Formula, System, Functional, Remark, Result
O vacancy near an interface of the HfO₂/SiO₂/Si(001) stack, "0.3 Å into the Si from interface 1, the upper (001) face of Si against SiO2, total charge 0, reaction: Si-Si + H2O → Si-OH + H-Si", r2SCAN+rVV10, one path at one site in one model; not checked against measurements, energy barrier from the initial state to the transition state 3.23 eV; energy of the transition state relative to the final state 1.61 eV; EFS − EIS 1.62 eV
regular O site near the interface between amorphous InGaZnO₄ and amorphous HfO₂ on top of it, "4.1 Å into the amorphous InGaZnO4 from interface 2, total charge +1, reaction: O-H → H on another O, sought towards the channel's middle", DFT-HSE06, one path at one site in one model; not checked against measurements, energy barrier from the initial state to the transition state 0.69 eV